Computed values

With AM05, we obtain for neutral interstitial O (Oᵢ) in ZrCs₂O₃ (Cmcm, no. 63) (vs. pure elements, 36 atoms/cell) (remark: doubtful: it includes the strain energy of another functional's geometry) a formation energy of -0.22 eV. Calculations on a neutral Te vacancy in Ti5Te4 (I4/m) (27-atom cell, Ti-rich) with PET-MAD-S 1.6 (machine-learned potential) yield a formation energy of 1.98 eV. Calculations on neutral antisite Pt on the Pd sublattice (Pt_Pd) in AlPdPt₂ (P4/mbm, no. 127) (vs. pure elements, 32 atoms/cell) with r2SCAN+SOC (remark: doubtful: it includes the strain energy of another functional's geometry) yield a formation energy of 0.04 eV. With LDA, we obtain for neutral interstitial Al (Alᵢ) in Al₄PdIr₃La₂ (P4̄m2, no. 115) (vs. pure elements, 40 atoms/cell) (remark: doubtful: it includes the strain energy of another functional's geometry) a formation energy of 1.65 eV. Calculations on neutral antisite Sc on the Cu sublattice (Sc_Cu) in CuFe₂Sc₅ (Fmmm, no. 69) (vs. pure elements, 32 atoms/cell) with PBEsol (remark: doubtful: the cells may be in different spin or electronic states, so their differences needn't come from the stated change) yield a formation energy of 1.80 eV. Calculations on neutral H at an interstitial site (Hᵢ) in CsC₂O₂ (C2/m, no. 12) (vs. pure elements, 40 atoms/cell) with PBEsol yield a formation energy of 1.50 eV. With HSE06, we obtain for a neutral Ag vacancy defect (Vac_Ag) (site 5 of 7) in SnGaAg₁₄ (Amm2, no. 38) (vs. pure elements, 32 atoms/cell) (remark: doubtful: it includes the strain energy of another functional's geometry) a formation energy of 0.90 eV. Calculations on neutral antisite In on the Al sublattice (In_Al) in Al₂Ga₃InP₆ (C2, no. 5) (vs. pure elements, 36 atoms/cell) with MACE-MPA-0 (machine-learned potential) yield a formation energy of 0.95 eV. Calculations on a neutral O interstitial in Ca5Mg (P4/mmm) (24-atom cell, Ca-rich) with r2SCAN yield a formation energy of -5.68 eV. Calculations on neutral antisite Ni on the Se sublattice (Ni_Se) in a sheet of NiSe₂ (supercell size: 36 atoms, chemical potential limit: Se-rich) with MACE-MPA-0 (machine-learned potential) yield a formation energy of 1.86 eV. With PBEsol, we obtain for a neutral Se vacancy defect (Vac_Se) (site 1 of 2) in Li₂RbCsSe₂ (P4mm, no. 99) (vs. pure elements, 48 atoms/cell) a formation energy of 4.36 eV. With r2SCAN+D3(BJ)-ATM, we obtain for neutral F at an interstitial site (Fᵢ) in AlGa₃N₃As (Cm, no. 8) (vs. pure elements, 32 atoms/cell) a formation energy of -2.40 eV. With MACE-MPA-0 (machine-learned potential), we obtain for a neutral Mn vacancy defect (Va_Mn) (next to 6 Mn, 4 Ta and 4 V) in Mn₃V₂Ta (P4/mmm, no. 123) (vs. pure elements, 24 atoms/cell) a formation energy of 2.56 eV. Calculations on neutral antisite Ni on the Zn sublattice (Ni_Zn) in ZnNi₉Ti₂ (P4/mmm, no. 123) (vs. pure elements, 48 atoms/cell) with PET-OMat-S (machine-learned potential) yield a formation energy of 0.90 eV. Calculations on neutral antisite Te on the Sc sublattice (Te_Sc) (site 2 of 2) in Bi₃Sc₂SbTe₉ (P1, no. 1) (vs. pure elements, 30 atoms/cell) with LDA (remark: doubtful: it includes the strain energy of another functional's geometry) yield a formation energy of 3.64 eV. With PBEsol, we obtain for a neutral Mn vacancy defect (Vac_Mn) in Mn₄YBaP₄ (P4/mmm, no. 123) (vs. pure elements, 40 atoms/cell) a formation energy of 1.38 eV. Calculations on neutral antisite Ga on the In sublattice (Ga_In) (site 4 of 7) in GaIn₇P₇Sb (Cm, no. 8) (vs. pure elements, 32 atoms/cell) with LDA (remark: doubtful: it includes the strain energy of another functional's geometry) yield a formation energy of -0.28 eV. With MACE-MPA-0 (machine-learned potential), we obtain for neutral antisite B on the P sublattice (B_P) in Co₂LaBP (I4mm, no. 107) (vs. pure elements, 25 atoms/cell) a formation energy of 1.52 eV. With PBEsol, we obtain for a neutral P vacancy (site 1 of 2) in Al3N2P (Cm) (36-atom cell, from the pure elements) a formation energy of 1.63 eV. Calculations on a neutral Cu vacancy defect (Vac_Cu) (site 2 of 2) in CuSr (Pnma, no. 62) (supercell size: 32 atoms, chemical potential limit: Cu-rich) with PBEsol yield a formation energy of 0.34 eV. Calculations on a neutral Fe vacancy (next to 13 Fe and 1 Rh) in Fe7Rh (R-3m) (32-atom cell, Fe-rich) with r2SCAN yield a formation energy of 2.15 eV. With r2SCAN, we obtain for neutral antisite Pd on the Sb sublattice (Pd_Sb) (10-fold site) in Pd₄Sr₃Sb₄ (Pmmm, no. 47) (vs. pure elements, 33 atoms/cell) a formation energy of 1.61 eV. With LDA, we obtain for a neutral Ti vacancy defect (Va_Ti) in IrV₂Ti (P4₂/mmc, no. 131) (vs. pure elements, 32 atoms/cell) (remark: doubtful: it includes the strain energy of another functional's geometry) a formation energy of 3.06 eV. Calculations on a neutral In vacancy (site 1 of 3) in In5AlSb6 (P-4m2) (24-atom cell, from the pure elements) with HSE06 (remark: doubtful: it includes the strain energy of another functional's geometry) yield a formation energy of 3.33 eV. Calculations on neutral antisite Pt on the Ge sublattice (Pt_Ge) (site 2 of 3) in Pt₃Y₂MgGe₄ (P4̄m2, no. 115) (vs. pure elements, 30 atoms/cell) with PBEsol yield a formation energy of 0.68 eV. Calculations on neutral antisite Mo on the S sublattice (Mo_S) (site 2 of 4) in Mo₂TaZrS₈ (P6̄m2, no. 187) (vs. pure elements, 36 atoms/cell) with rev-vdW-DF2 yield a formation energy of 3.71 eV. With r2SCAN+SOC, we obtain for a neutral Ta vacancy defect (Va_Ta) in V₂TaSi₆ (C222, no. 21) (vs. pure elements, 36 atoms/cell) (remark: doubtful: it includes the strain energy of another functional's geometry) a formation energy of 3.42 eV. With HSE06+D3(BJ), we obtain for neutral antisite Se on the Mo sublattice (Se_Mo) (next to 1 S and 5 Se) in Mo₃W₂S₅Se₅ (Cm, no. 8) (vs. pure elements, 30 atoms/cell) (remark: doubtful: it includes the strain energy of another functional's geometry) a formation energy of 5.78 eV. With rMS-RPBEl, we obtain for a neutral Ir interstitial in BaIrPdIn2 (P4/nmm) (30-atom cell, from the pure elements) (remark: doubtful: it includes the strain energy of another functional's geometry) a formation energy of 1.24 eV. Calculations on neutral antisite Si on the Pt sublattice (Si_Pt) in PtCa₂Si (R3m, no. 160) (vs. pure elements, 28 atoms/cell) with PET-OMat-S (machine-learned potential) yield a formation energy of 1.38 eV. With r2SCAN+D3(BJ), we obtain for neutral antisite Se on the Mo sublattice (Se_Mo) (site 3 of 3) in ReMo₃S₄Se₄ (Pmm2, no. 25) (vs. pure elements, 24 atoms/cell) a formation energy of 5.96 eV. With SOGGA, we obtain for a neutral Sc vacancy defect (Vac_Sc) in Fe₄TaSc (F4̄3m, no. 216) (vs. pure elements, 24 atoms/cell) (remark: doubtful: it includes the strain energy of another functional's geometry) a formation energy of 4.25 eV.